Computed values

DFT-PBEsol gives KLaZr2O6 [Pmm2] (at 8 GPa) a theoretical band gap of 3.2 eV.